Computed values

compound	space group	theory	remark	result
VO(SeO3)	P21/c, no. 14	r2SCAN+U	the magnetic order is undecided	largest atomic magnetic moment 0.72 Bohr magnetons; μ_0M_s 0.15 T; FM stabilisation energy against the most favourable competing order -1 meV per magnetic atom
Sc3Sn	P63/mmc, no. 194	r2SCAN	-	largest atomic magnetic moment 0.57 Bohr magnetons; μ_0M_s 0.30 T; Fermi-level spin polarization magnitude 22 %; FM stabilisation energy against the most favourable competing order 24 meV per magnetic atom